DFT results

formula; symmetry; system; method; remark; result
bare (0001)-oriented β-Si3N4 surface; -; "C atom (bonded to 3 H and C; one of 9 alike) of intact adsorbed Ta(NtBu)(NEt2)3, adsorbate coverage of 0.67 per nm²"; r²SCAN ΔSCF on r²SCAN+rVV10 geometries; "its lab check passed, but had no case like this; the surface is metastable, as it has a lower form"; C 1s BE (vs. E_vac of the adsorbate-free surface, one-point calibration to experiment) 290.68 eV
TS-4 in the hydrolysis of SiO2 in pure water, modelled as Si-O bond cleavage in the Si(OH)2F-OSiH3 cluster; -; "2 further explicit waters, in pure water, associative path; at this point: Si-O breaks"; B3LYP-D4/C-PCM; -; "Si–O distance to the leaving group 2.182 angstrom; absolute value of the imaginary frequency 112 cm⁻¹"
α-germanium; -; nitrogen–oxygen complex (N_Ge–O_i), at the measured lattice, charge -1, C1 symmetry, local vibrational mode: the highest of 4, an asymmetric Ge-O-Ge stretch; HSE06; -; harmonic vibrational frequency (64-site supercell, single k-point) 863 cm⁻¹
zinc blende AlN with In on 4.17% of the cation sites and Y on 4.17% of the cation sites; -; stress-free, one quasi-random Al44In2Y2N48 cell; HSE06 on r²SCAN+rVV10 geometries; not checked against measurements; "VBM position with the wurtzite VBM as zero, anion-aligned 0.01 eV; lowest unoccupied level relative to that of the wurtzite phase, aligned at the anions -0.65 eV"
m-zirconia; -; nitrogen–niobium complex (NO–NbZr), lowest-energy configuration for each charge state; r2SCAN; not checked against measurements; "Ω_rel at q = 0 -2.4 Å^3; formation energy sensitivity to equibiaxial tensile strain in the (001) plane for the defect with charge 0, ∂E_form/∂ε 67 meV/%; dE_f/dε (uniaxial stress ∥ [100], tensile ε > 0, q = 0) 14 meV/%"
Si3N4 on the polar faces of Al0.25Ga0.75N; -; "N dangling bond (backed by two Si and one Ga) (charge -1; 1.3 Å into the amorphous Si3N4 from the interface at the metal face (0001) of Al0.25Ga0.75N; nearest its centre are N at 0.0 Å, Si at 1.7 Å and Si at 1.8 Å) in a stack"; PBEsol on HSE06 geometries; "atoms' shifts narrowly missed their lab check; one small model of the interface"; "initial-state ΔBE(N 1s) due to the defect (single atom, higher ΔBE of 2 site types 2.9 Å from defect center) -0.49 eV; initial-state N 1s BE with the defect minus that without it, for one atom 3.0 Å from the defect center -0.47 eV; defect-induced initial-state N 1s binding-energy shift for one atom 3.1 Å from the defect center (lower-valued of 2 site types at that distance) -0.68 eV; defect-induced N 1s XPS binding energy shift in the initial-state approximation, averaged over the 2 atoms forming the higher-valued of 2 sets located 3.1 Å from the center of the defect -0.47 eV; initial-state Ga 2p BE with the defect minus that without it, for one atom 3.2 Å from the defect center -0.39 eV; initial-state Al 2p BE with the defect minus that without it, for one atom 3.2 Å from the defect center -0.39 eV"
Langmuir–Hinshelwood step Si2H6* + Cl* → SiH3SiH2* + HCl* on Cl-precovered (9.0 Cl per nm²), Si-terminated CoSi2(111); -; supercell area of 1.12 nm²; rev-vdW-DF2; "this method missed its lab check on clean surfaces' barriers; the surface itself rearranges; the layer rearranges into a higher form than its reference, and a lower one may exist; an adsorbed state may be short-lived; the barrier may be too high, as the path starts above the reactants' lowest state; may include a further rebuilding of the surface"; activation barrier for the back reaction starting from separately adsorbed products 1.58 eV
reaction Ti(N(CH3)2)3(Cp)* → Ti(N(CH3)2)3* + (Cp)* on Si-terminated C54-TiSi2(111) precovered with 13.2 H per nm²; -; supercell area of 1.82 nm²; rev-vdW-DF2; "the surface itself rearranges; counts from the reactant's rearranged layer; the top may be too high, as its layer is in a higher form than the reactant's; the search may have missed a lower arrangement of the layer; may include a further rebuilding of the surface"; "Ti-C bond length in the transition state (breaking bond) 2.88 angstrom; magnitude of the imaginary vibrational wavenumber at the saddle point, slab kept rigid 73 cm⁻¹; net QTAIM charge on the adsorbate in the transition state 0.20 e; zero-point energy correction to the forward activation energy -0.04 eV"
isolated Sb adatom on Ag(100); -; -; PBEsol; the same calculation in r2SCAN+rVV10 missed its lab check on barriers; "minimum activation energy for surface diffusion by hopping 0.800 eV; exchange-mechanism migration barrier of the adatom at the surface 0.733 eV"
hydroxylated MgO(111), with 13.1 bridging OH per nm²; -; recoil ejection of OH from the surface, single trajectory, recoil energy 6.9 eV, whole OH group kicked along the outward surface normal, 3 O–Mg bonds to the surface, group's O atom 0.96 Å below the topmost atom, 0.91 nm² cell, 0 K; r²SCAN molecular dynamics; the fragment may still share charge with the slab where its flight was stopped; "peak restoring force on the OH group 2.47 eV/Å; OH displacement along the outward normal at peak force 0.63 angstrom; ejection angle from the surface normal as the OH clears the surface 0 deg; lateral KE of the ejected OH as it comes clear 0.00 eV; rotation-vibration kinetic energy of the OH fragment as it breaks free of the surface 0.00 eV; kinetic energy E_k of the slab as the OH comes free of the surface 0.51 eV"
orthorhombic Au2Ca; #74; -; r²SCAN + Boltzmann transport; this method missed its lab check; "phonon-limited electron mean free path at 295 K along the a axis, calculated as ρλ divided by the phonon-limited resistivity 13.0 nm; λ_b at 295 K, electron mean free path from (ρλ)_b/ρ_ph,b 12.3 nm; electron mean free path λ along c at 295 K, from the ρλ product and the phonon-limited resistivity 12.3 nm; current-weighted electron mean free path along the a axis at 295 K 13.8 nm; b-axis electron mean free path at 295 K (current-weighted average) 13.1 nm; current-weighted electron mean free path along the c axis at 295 K 12.7 nm"
amorphous phase of In-Ga-Zn-O with 3:2:1 cation stoichiometry; -; "O atom (bonded to 2 In, 1 Ga and 1 Zn; 2.48 Å from the defect) at an O vacancy with one H 2.3 Å away (charge -1; as H on metal; the missing O was bonded to 2 In and 2 Ga; the metals nearest to the vacant site are In at 1.8 Å, Ga at 2.2 Å, In at 2.4 Å, Ga at 2.4 Å and In at 2.8 Å)"; r2SCAN; "such values missed their lab check; a learned potential made the glass; metals trap two of the electrons, and in HSE06 such forms are almost never as stable as charge +1"; "¹⁷O C_Q -3.17 MHz; electric field gradient asymmetry parameter 0.17"
4H-silicon carbide; -; silicon-site vanadium adjacent to a carbon-site vacancy, 4H polytype, charge +1, spin 1, on the hexagonal site of C and the hexagonal site of Si, about C3v symmetry, nucleus: Si with 4 C at 1.86 to 1.90 Å, 3.09 Å from the atom with the most spin, mean of 6 alike; DD-PBE0 on HSE06 geometries; the isotropic part lacks core polarization; "isotropic hyperfine interaction with the ²⁹Si nucleus -12.6 MHz; ²⁹Si anisotropic HFCC A_aniso (A∥ = A_iso + 2A_aniso) -0.63 MHz"
Ba-doped Sr5Ti4O13 (Ruddlesden-Popper phase, 1 Sr replaced per 2 formula units); -; stress-free, space group Amm2, the ideal Ruddlesden-Popper cell's axes a ≤ b; PBEsol on r²SCAN+rVV10 geometries; "not checked against measurements; its symmetry isn't settled"; "mean Born dynamical charge of titanium in the a direction 7.18 e; mean Born effective charge Z*_bb of Ti 7.18 e; mean Ti Born charge Z* parallel to the c axis 6.40 e; mean Born dynamical charge of oxygen in the a direction -3.17 e; mean Born effective charge Z*_bb of O -3.17 e; mean O Born charge Z* parallel to the c axis -3.00 e"
C-type scandium oxide; -; aluminum–hydrogen complex (Al_Sc–H_i), charge +1, C1 symmetry, local vibrational mode: the 2nd highest of 3, a bend or wag of H across its bond to O; PBEsol at r²SCAN's lattice; -; harmonic frequency ω 1074 cm⁻¹
the reaction cyclo[CH2CHCHCH2CHCHCHCH]* → cyclo[CH2CHCHCHCHCHCHCH]* + H* on Rh(100); -; -; harmonic transition-state theory on RPBE//rev-vdW-DF2; -; "log10 of the forward rate constant in s⁻¹ at 200 °C 7.1; log10 of the forward rate constant in s⁻¹ at 300 °C 8.1; log10 of the forward rate constant in s⁻¹ at 400 °C 8.8; log10 of the reverse reaction rate per site in s⁻¹ at unit coverages and 300 °C 3.1; base-10 logarithm of the reactive sticking coefficient at 300 °C 0.0"
one-electron reduction of [CuF2(H2O)4]⁺ to [CuF2(H2O)4] in aqueous solution; -; -; ωB97M-V/SMD//B3LYP-D4 with 12 explicit outer waters; "the method's mean absolute error on like measurements is 0.19 V; a species often fell apart among outer waters; a structure keeps a stray imaginary mode"; standard potential E° vs. SHE 2.61 V
amorphous In2O3; -; "O atom (bonded to 4 In; 3.12 Å from the defect) at an O vacancy holding two H (charge +2; as one H on metal and a hydroxyl; the missing O was bonded to 4 In; nearest metals In at 2.0 Å, In at 2.3 Å, In at 2.4 Å, In at 2.9 Å and In at 4.0 Å)"; LAK on r²SCAN geometries; "such values missed their lab check; a learned potential made the glass"; ¹⁷O C_Q 3.08 MHz
w-ZnO(0001) capacitor (Ni(111) electrodes, shorted, V = 0); -; 8 cation layers, fcc nickel pseudomorphic to the film, single ferroelectric domain, abrupt junctions; PBEsol on r²SCAN+rVV10 geometries; "the same calculation in HSE06 missed its lab check; a band edge is near the Fermi level in r2SCAN+rVV10, so carriers may spill into the film"; "E_C − E_F at the interface that the polarisation points away from -0.62 eV; electron barrier height for polarization directed toward the interface 0.04 eV; φ_Bp at the interface where P points from the electrode into the film 1.33 eV; p-type Schottky barrier with polarisation pointing towards the interface 0.66 eV"
one ruthenium atom incorporated on the silicon sublattice of NiSi at 3.3 Å below the Ni/Si-terminated (010) face; -; b < a < c setting; r²SCAN+rVV10 on rescaled rev-vdW-DF2 geometries; the same calculation in rev-vdW-DF2 missed its lab check on pure metals; "E_sub (Ru replacing Si, solid Ru and Si as references) 1.69 eV; energy of the impurity at this site relative to the same kind of site 5.0 Å deep (negative means more stable here) -1.17 eV"
NiCl2(10-14) with one added NiCl2 unit; -; reaction Ni* + 2 Cl* + 2 H(Me2amd)(g) → Ni(Me2amd)2(g) + 2 HCl(g) (Me2amd = N,N'-dimethylacetamidinate) at the added Ni atom (originally bonded to 4 Cl), 1.44 nm² supercell; rev-vdW-DF2//r²SCAN+rVV10; "r2SCAN+rVV10 missed its lab check on which materials etch; its electronic state is in doubt"; energy of the overall reaction per atom removed 0.97 eV
a-SiO2 (4.1 OH/nm²); -; reaction O-H* + SiMe2Cl2 → O-SiMe2Cl* + HCl (first ligand exchange), cell area 1.45 nm²; RPBE//r²SCAN+rVV10; "r2SCAN+rVV10 missed its lab check on barriers; one patch of a glass that a learned potential made"; "E_act (adsorbed reactants → TS) 1.27 eV; E(TS) − E(separated reactants) 1.38 eV; reverse energy barrier from the product state before desorption 1.29 eV; effective activation barrier E_eff (maximum height of any state above any preceding state, desorption included) 1.38 eV"
(110)-oriented silicon with hydrogen surface termination outside the reaction site; -; "band of the bend of SiH bonded to three Si (the lower in wavenumber of 2 such; one mode per cell) at the reacting site after the step Si2H6(g) → SiH3* + SiH3* (at two bonded surface atoms (bare Si and bare Ge)), 1.3 nm² surface cell"; PBEsol; "not checked against measurements; the product may have lower forms; rough, from few k-points"; sum of the two in-plane components of the infrared intensity per cell 230 km/mol
paratellurite (TeO2); -; Au-on-Te substitution; HSE06; -; "ZPL energy for hole capture by the -2 charge state 2.15 eV; structural relaxation energy after a defect of charge -2 captures a hole 1.01 eV; average vibrational quantum for hole capture by a center of charge -2 56 meV; S (Huang–Rhys, lower bound) for h⁺ capture at q = -2 17.9; classical barrier height E_b for nonradiative h⁺ capture at q = -2 0.32 eV; luminescence peak if a centre of charge -2 captures a hole radiatively 1.14 eV"
amorphous phase of In-Ga-Zn-O with 2:3:1 cation stoichiometry; -; "O atom (bonded to 2 In, 1 Ga and 1 Zn; 3.47 Å from the defect) at interstitial H (charge +1; as a hydroxyl; nearest metals Ga at 2.3 Å, In at 2.6 Å, In at 2.7 Å, In at 2.9 Å and In at 2.9 Å)"; r2SCAN; "such values missed their lab check; a learned potential made the glass"; "¹⁷O C_Q -2.51 MHz; electric field gradient asymmetry parameter 0.45"
bare NiAl(110); -; ordered monolayer of the phosphonic acid C6H2F5O3P (R-PO(OH)2 → RPO3H* + ½ H2, R = pentafluorophenyl), 2.89 molecules per nm², 1 per cell; rev-vdW-DF2; "this kind of calculation missed its lab check; such tilts were far too large"; tail tilt angle θ from the surface normal 45 deg
tetragonal hafnium silicate (HfSiO4); #141; phosphorus–hydrogen complex (P_Si–H_i), in the q = -2 charge state; r2SCAN; -; "Bader charge of one O atom 3.2 Å from the defect center -1.47 e; Bader charge of one O atom 3.4 Å from the defect center -1.21 e; Bader charge of one Hf atom 3.5 Å from the defect center 2.72 e; Bader charge of one O atom 3.6 Å from the defect center -1.43 e; Bader charge of one Si atom 3.8 Å from the defect center 3.16 e; Bader charge of one Hf atom 4.0 Å from the defect center 2.72 e"
reaction of the HF2⁻ anion with Si(OH)2F–OSi(OH)3 (model compound for SiO2) that cleaves the Si–O linkage in water; -; etchant 1 mol dm⁻³, 1 additional explicit solvent water, associative mechanism; ωB97M-V/SMD//B3LYP-D4; "this method missed its lab check; with so few waters the barrier may be far off"; "maximum Gibbs energy rise from the reactants or any minimum to a later transition state at 25 °C 38.2 kJ mol⁻¹; base-10 logarithm of the per-bond Eyring rate in s⁻¹ at 25 °C and an etchant concentration of 1 mol L⁻¹ 6.1; log_10 of the per-bond second-order Eyring rate constant (M⁻¹ s⁻¹) at 25 °C in the dilute limit 7.7"
Si30C10O55H30 model of organosilicate glass (SiCOH) with a methyl-to-silicon ratio of 1:3; -; reaction Si-O + HBr → Si-Br + H-O of one molecule with one Si-O bond, average of 3 typical bonds; rev-vdW-DF2 on r²SCAN+rVV10 geometries; "barely checked against measurements; the glass is a bond-switching model; probably about 0.2 eV too low, to judge by coupled cluster on molecules; at some sites the attacked bond doesn't fully break; at some sites a higher saddle may lie on the way"; "ΔE‡ (relative to the separated gas molecule and glass) 1.49 eV; reaction barrier measured from the molecule's most stable state beside the bond 1.61 eV"
Si–O bond cleavage in Si(OSiH3)3-OSiH3 (SiO2 cluster model) by HF2⁻ and NH4⁺ in aqueous solution; -; 3 additional explicit water molecules, 1 M preassociated etchant, associative pathway; PBE0-D3(BJ)/SMD//B3LYP-D4; this method missed its lab check; "maximum Gibbs energy rise from the reactants or any minimum to a later transition state at 25 °C 62.4 kJ mol⁻¹; log10 of the pseudo-first-order Eyring rate constant per bond in s⁻¹ at 25 °C and 1 mol/L preassociated etchant 1.9"
rhombohedral indium gallium zinc oxide (ZnInGaO4); #160; gallium-site beryllium (BeGa), modeled as ordered, q = -1 defects at 1E20/cm³, no phonon scattering by electrons or holes; r²SCAN + T-matrix and Boltzmann transport; "this method missed its lab check on dopants that give free carriers; the defect's scattering is probably a little low; the real, disordered material conducts heat much less well"; lattice thermal conductivity along the c axis at 300 K 15.5 W/(m K)
cubic gallium antimonide (GaSb); #216; tensile axis ∥ [110], all other σ_ij = 0; r2SCAN; -; "volume change at 1% tensile strain 0.5 %; volume change at 2.5% tensile strain 1.4 %; volume change at 5% tensile strain 2.7 %; volume change at 7.5% tensile strain 3.8 %; volume change at 10% tensile strain 5.0 %; volume change at 12.5% tensile strain 6.0 %"